{"formula": "Cu at the Σ5 (001) twist grain boundary in bcc Mo", "case": "one solute atom per 0.99 nm²", "xc": "RPBE", "remark": "only its sign in r2SCAN was checked against measurements", "Rice-Wang change in work of separation per solute atom, solute left in its as-cleaved position (negative if embrittling) [eV]": -0.58}